Relaxed structures from a DFT study of B on Si's site next to S on O's site in SiO2 (P3221)

They can include metastable forms, forms that only their symmetry keeps from distorting, and reference structures, such as a clean host or a free molecule. Many lattices were held, and may come from another functional. Learned potentials proposed many of the starting structures, and made any amorphous part.

A supercell with the defect (1 B, 95 O, 1 S and 47 Si atoms, charge +2, net moment 1 μB), relaxed in HSE06:
144
Lattice="-12.2981 4.2602 0 -2.4596 -12.7805 0 7.3788 4.2602 10.8321" pbc="T T T"
Si -1.152 -2.138 0.008
Si -8.539 2.277 0.011
Si -3.522 -6.264 0.055
Si -11.023 -2.119 0.122
O -4.628 -10.402 0.529
O -9.488 -2.02 0.507
O -6.998 -6.066 0.59
O -11.811 -5.574 0.626
O -4.564 -1.739 0.62
O -11.987 2.411 0.634
S -13.997 -7.574 0.672
O -7.112 2.588 0.672
O -2.108 -5.963 0.777
O -6.998 -2.518 1.135
O -9.532 1.652 1.12
O -4.552 -6.813 1.164
O -9.506 -6.648 1.181
O -2.146 -2.562 1.196
O -4.646 1.801 1.154
O -11.968 -2.399 1.364
Si -3.64 -10.909 1.653
Si -8.457 -2.3 1.749
Si -6.019 -6.557 1.777
Si -10.92 -6.266 1.837
Si -3.609 -2.267 1.808
Si -10.955 1.967 1.803
Si -6.096 2.05 1.812
Si -1.152 -6.414 1.986
O -6.563 -7.942 2.389
O -11.619 -7.597 2.402
O -1.584 0.543 2.446
O -6.602 0.665 2.445
O -8.905 -3.641 2.503
O -4.152 -3.627 2.465
O 0.804 -3.609 2.539
O -1.574 -7.829 2.6
O -3.224 -9.758 2.664
O -8.521 -1.068 2.777
O 1.467 -1.067 2.837
O -5.995 -5.433 2.925
O -3.538 -1.12 2.945
O -10.871 -5.206 3.038
O -6.022 3.16 2.972
O -1.08 -5.311 3.135
Si -7.59 0.009 3.535
Si -9.957 4.348 3.543
Si -2.571 -8.594 3.6
Si -7.529 -8.472 3.568
Si -5.068 -4.308 3.603
Si -2.619 0.009 3.61
Si -0.117 -4.172 3.74
Si -9.862 -4.132 3.705
O -8.438 -7.28 4.149
O -3.491 1.263 4.113
O -3.644 -7.562 4.226
O -8.546 1.123 4.194
O -6.007 -3.201 4.294
O -1.071 -3.024 4.33
O -10.671 -2.897 4.327
O 1.287 1.048 4.29
O -8.947 3.696 4.602
O -4.122 -4.998 4.714
O -6.713 -0.702 4.687
O -1.763 -9.26 4.814
O -4.157 3.716 4.761
O -9.005 -4.823 4.87
O 0.831 -4.746 4.907
O -1.818 -0.585 4.874
Si -8.584 2.29 5.308
Si -3.625 2.315 5.336
Si -3.644 -6.391 5.362
Si -8.526 -6.264 5.398
Si -6.161 -2.036 5.39
Si 1.399 -6.116 5.54
Si -1.278 -1.965 5.518
Si 1.212 2.145 5.475
O -2.163 -6.187 5.958
O -7.124 2.478 5.954
O -2.188 2.552 6.019
O -7.083 -6.084 6.082
O -4.728 -1.716 6.072
O 2.674 2.376 6.092
O 0.113 -1.639 6.246
O 2.639 -2.364 6.439
O -9.541 -1.548 6.356
O -4.64 1.743 6.449
O -7.105 5.938 6.484
O -4.621 -6.79 6.587
O 0.331 -6.75 6.562
O -2.33 -2.567 6.607
O -7.135 -2.541 6.568
O 0.181 1.664 6.632
Si -6.101 1.981 7.077
Si -6.083 -6.598 7.223
Si -1.145 -6.542 7.156
Si -3.778 -2.264 7.238
Si 1.253 -2.206 7.235
Si 3.763 1.901 7.182
Si -1.244 2.106 7.241
Si -8.487 -2.226 7.375
O -6.586 0.582 7.713
O 0.784 -3.621 7.843
O -1.572 -7.909 7.88
O 3.31 0.514 7.858
O -4.115 4.793 7.865
O 3.239 -7.872 7.953
O -4.473 -3.49 8.028
O -1.981 0.9 8.044
O -1.152 -5.349 8.248
O 3.875 3.029 8.324
O -6.042 3.055 8.28
O -1.101 3.262 8.335
O -6.079 -5.503 8.429
O -3.601 -1.151 8.407
O 1.41 -1.178 8.463
O 4.151 -5.513 8.635
Si 2.306 -8.625 9.027
Si -0.163 -4.298 8.956
Si -7.288 0.038 9.048
Si -5.063 4.119 8.971
Si -0.099 4.315 9.017
Si -5.256 -4.337 9.13
Si -2.619 -0.096 9.076
Si 2.377 -0.038 9.052
O 1.467 1.149 9.647
O -1.005 5.504 9.625
O 1.304 -7.576 9.722
O -1.088 -3.216 9.719
O 4.067 -3.146 9.763
O -5.949 5.199 9.756
O -6.446 -3.347 9.932
O 0.798 -5.008 10.039
O -4.093 3.316 10.001
O -1.554 -0.683 10.091
O -6.087 -0.327 10.12
O -3.829 0.626 10.107
O 5.731 3.49 10.146
O 3.315 -0.651 10.215
O 0.771 3.633 10.188
O -4.275 -4.857 10.283
B -4.851 -0.396 10.589
Si 1.247 -6.36 10.764
Si -1.08 -2.052 10.826
Si 1.366 2.268 10.8
